Simulation summary

α-cristobalite SiO2(101) surface with 4.9 single silanol groups per nm², band of the bend of OH bonded to Si (mixed with the motion of the slab's own bonds; Si-O stretch of OH bonded to Si; 2 modes per cell) at the reacting site before the step O-H* + Hf(MeCp)2Me(OMe) → O-Hf(MeCp)2(OMe)* + CH4, 1.6 nm² cell
functional: r2SCAN+rVV10
remark: such values missed their lab check in r2SCAN+rVV10
min. harmonic freq. in the band: 957 cm⁻¹
highest harmonic frequency in the band: 983 cm⁻¹

Si(110) with each topmost Si atom capped by a single H, band of the bend of SiH bonded to three Si (8 modes per cell) at the reacting site after the step Si-H* + MoO2Cl2 → Si-MoO2Cl* + HCl, 1.3 nm² cell
functional: r2SCAN+rVV10
remark: the product may have lower forms
min. harmonic freq. in the band: 603 cm⁻¹
highest harmonic frequency in the band: 652 cm⁻¹